slab model of the monoclinic Hf₀.₅Zr₀.₅O₂ (1̄11) surface (P21/c, free-standing, 6 cation layers), Hf and Zr in alternate planes, bare, doped with 2 Gd for Hf and 1 O vacancy per 44 Å² cell, dopants in the middle layers; PBEsol on r²SCAN+rVV10 geometries (remark: not checked against measurements); energy to dissolve cubic bixbyite Gd₂O₃ in the host and precipitate monoclinic HfO₂ 0.687 eV per Gd; absolute change on doping in the vacuum-level difference between the two faces 0.44 eV
slab model of the monoclinic HfO₂ (001) surface (P21/c, free-standing, 6 cation layers), 2×1 cell, bare, doped with 2 Gd for Hf and 1 O vacancy per 53 Å² cell, dopants in the middle layers; one-shot HSE06 on r²SCAN+rVV10 orbitals and geometries (remark: not checked against measurements; the doped film is only metastable); energy to dissolve cubic bixbyite Gd₂O₃ in the host and precipitate monoclinic HfO₂ 0.805 eV per Gd
slab model of the monoclinic ZrO₂ (1̄11) surface (P21/c, free-standing, 6 cation layers), bare, doped with 2 Gd for Zr and 1 O vacancy per 44 Å² cell, dopants in the outermost cation layer; r²SCAN+rVV10 (remark: not checked against measurements); energy to dissolve cubic bixbyite Gd₂O₃ in the host and precipitate monoclinic ZrO₂ -0.365 eV per Gd; E_vac offset change vs. undoped film (dopant-side face − far face) -1.08 eV